compound & case & method & remark & ΔE_ads for the molecularly adsorbed state (negative = stable) [eV] \\
\hline
bare Ru(0001) & dicarbonyl(cyclopentadienyl)(ethyl)ruthenium adsorbed on a full inhibitor layer of butanethiol (bound by BuSH → C4H9S* + ½ H2; 5.7 per nm²), 1.57 nm² cell & r2SCAN+rVV10 & not checked against measurements & -0.41 \\
amorphous HfO₂ with 6.7 OH/nm² & (cyclopentadienyl)tris(dimethylamido)hafnium adsorbed on a full inhibitor layer of trichloro(propyl)silane (bound by Si(nPr)Cl3 + H* → SiC3H7Cl2* + HCl; 2.5 per nm²), 1.19 nm² cell & HSE06-D3(BJ)//r2SCAN+rVV10 & not checked against measurements; one patch of a glass that a learned potential made & -0.90 \\
amorphous InGaZnO4 with 6.9 OH per nm² & tricarbonyl(trimethylenemethane)ruthenium adsorbed on a full inhibitor layer of butanethiol (bound by BuSH + OH* → C4H9S* + H2O; 5.2 per nm²), less one molecule per cell,, 1.16 nm² cell & r2SCAN+rVV10 & not checked against measurements; one patch of a glass that a learned potential made; the slab has a lower form & -0.49 \\
bare TiN(100) & HfCl4 adsorbed on a full inhibitor layer of butanal (bound by butanal → C4H7O* + ½ H2; 5.6 per nm²), 1.78 nm² cell & optB88-vdW//r2SCAN+rVV10 & not checked against measurements & -0.58 \\
amorphous SiO₂ with 4.1 OH/nm² & Si3H8 adsorbed, 1.45 nm² cell & HSE06-D3(BJ)//r2SCAN+rVV10 & not checked against measurements; one patch of a glass that a learned potential made; the slab has a lower form & -0.85 \\
amorphous Si3N4 with 4.3 NH2 and 4.3 NH per nm², carrying the product of Ru(chd)(CO)3 → Ru(chd)(CO)2* + CO & H2 adsorbed, 1.16 nm² cell & HSE06-D3(BJ)//r2SCAN+rVV10 & not checked against measurements; one patch of a glass that a learned potential made; the slab has a lower form & -0.19 \\
clean copper (111) surface & bis(cyclopentadienyl)cobalt adsorbed on a full inhibitor layer of aniline (bound by aniline → C6H6N* + ½ H2; 5.4 per nm²), less one molecule per cell,, 1.48 nm² cell & r2SCAN+rVV10 & not checked against measurements & -0.75 \\
amorphous Al₂O₃ with 7.2 OH/nm² & H2 adsorbed on a full inhibitor layer of bis(dimethylamino)dimethylsilane (bound by SiMe2(NMe2)2 + H* → SiC4H12N* + C2H7N; 1.8 per nm²), 1.11 nm² cell & rev-vdW-DF2//r2SCAN+rVV10 & r2SCAN+rVV10 missed its lab check on layers' densities and losses; one patch of a glass that a learned potential made; the slab has a lower form & -0.07 \\